DFT results

* Ba2InSbO6 in #225: G0W0 from r2SCAN calculated difference between the direct and fundamental G0W0 band gaps without excitonic effects 0.00 eV
* Ba2TiS4 in #62: G0W0 from r2SCAN calculated difference between the direct and fundamental G0W0 band gaps without excitonic effects 0.00 eV